an intermediate formed when HI oxidatively adds to Ni(PF₃)₃ in the gas phase to afford NiHI(PF₃)₃ (singlet state, old and new bonds both present) was studied in PBE0-D3(BJ)//ωB97X-D3(BJ) (remark: not checked against measurements), where its H_rel (298 K, separated reactants as zero) equals -67.5 kJ/mol. Within PW6B95-D3(BJ)//ωB97X-D3(BJ), the reactant complex of the gas-phase protolysis Ti(N(CH3)2)4 + HCOOH → Ti(N(CH3)2)3(HCOO) + HN(CH3)2 (calculated as a singlet) (remark: not checked against measurements) is found to have a H_rel (298 K, separated reactants as zero) of -46.9 kJ/mol.